Calculated properties

N_O defect in amorphous In2O3, on a fourfold-coordinated O site with In neighbors at 2.17, 2.18, 2.29 and 2.37 Å in the defect-free host / r2SCAN meta-GGA (remark: a learned potential made the glass; not checked against measurements, and a related check on crystals missed; the RPA puts such levels lower in energy; one site in one model; in a larger cell the conduction band may take its electrons) / transition level below conduction band (+1/-1) -0.29 eV